First-principles data

[r2SCAN meta-GGA] NiAs-type chromium antimonide, (0001)-oriented surface, top layer a half-occupied layer of Sb, then Cr: outer atoms move out from slab middle (Sb) = -0.12 Å
[r2SCAN+rVV10] Al(OH)2I·2H2O in C2/c, (110) surface, ending in H over I: outer atoms move out from slab middle (H) = -0.60 Å